Simulation summary

1. strontium platinum arsenide SrPtAs (space group P6_3/mmc), (11-20) slab, 6.4 Å thick: DFT (LDA) workfunction 3.91 eV
2. intermetallic LiZn (space group Fd-3m), (001) slab, 5.9 Å thick: rSCAN workfunction 3.36 eV
3. InGaBi2 (space group P-4m2), (001) surface, 14.2 Å film: DFT (LDA) (remark: doubtful: the k-mesh, or the interpolation on it, may be too coarse) workfunction 4.61 eV
4. lead germanide PbGe (space group F-43m), (110) slab, 6.8 Å thick: DFT-PBE workfunction 4.55 eV
5. intermetallic YGa2 (space group P6/mmm), (11-20) slab, 6.3 Å thick: DFT-r2SCAN workfunction 4.33 eV
6. Hf2CN (space group P4/mmm), (110) slab, 6.9 Å thick: DFT-r2SCAN workfunction 2.77 eV
7. calcium magnesium iodide CaMg2I6, neutral missing I atom (VI) (next to 3 Mg) in a sheet, calculated in a cell of 27 atoms: DFT-PBE (remark: doubtful: a missing or small moment may come from starting with too little spin, or none) workfunction 3.39 eV
8. LaCuSbO (space group P4/nmm), (100) slab, 4.1 Å thick: DFT-PBE workfunction 4.40 eV
9. Ta (space group Im-3m), (111) surface, 5.7 Å film: DFT-PBEsol workfunction 3.74 eV; vs lab value: work function = 4 eV (bcc, single crystal, (111) face, thermionic emission)
10. HfZrSn2Se8, sheet: DFT-PBE (remark: doubtful) workfunction 5.78 eV
11. intermetallic Pt2Al3 (space group P-3m1), (10-10) slab, 7.3 Å thick: DFT (LDA) workfunction 4.60 eV
12. PdNiGeSi (space group Pmn2_1), (100) slab, 5.2 Å thick: BLYP workfunction 3.99 eV
13. Co2Si-type Ni2Ge, (010) slab, 3.8 Å thick: DFT-r2SCAN workfunction 4.77 eV
14. Ta3Ge2Si4 (space group C222), (001) slab, 19.9 Å thick: DFT-PBEsol workfunction 4.29 eV
15. B2 RuAl, (110) slab, 8.4 Å thick: AM05 workfunction 4.53 eV
16. strontium gold carbide Sr2AuC, (001)-oriented film, around 10 Å in thickness: DFT-PBEsol workfunction 2.94 eV
17. titanium vanadium silicide TiVSi4 (space group P2/c), (001) slab, 6.1 Å thick: r2SCAN+rVV10 (remark: doubtful) workfunction 4.38 eV
18. intermetallic NbAl (space group Cmmm), (010) slab, 6.4 Å thick: r2SCAN+rVV10 workfunction 4.19 eV
19. Li3Ga2 (space group R-3m), (0001) surface, 13.8 Å film: DFT-r2SCAN workfunction 4.41 eV
20. GeSi4C (space group P3m1), (11-20) slab, 7.2 Å thick: DFT-PBEsol workfunction 4.77 eV
21. intermetallic RhPd, (110)-oriented film, ~8 Å thick ({100} of the parent cubic lattice), outermost Pd replaced by Fe: DFT-PBEsol workfunction 4.87 eV
22. β-SrSi2 (space group I4_1/amd), (110) slab, 7.8 Å thick: PBE+D3 workfunction 3.40 eV
23. intermetallic Mg3Au, (0001)-oriented film, around 8 Å in thickness: DFT-PBE workfunction 3.30 eV
24. intermetallic Fe3Co2Pt (space group P4/mmm), (110) slab, 3.9 Å thick: DFT (LDA) workfunction 4.83 eV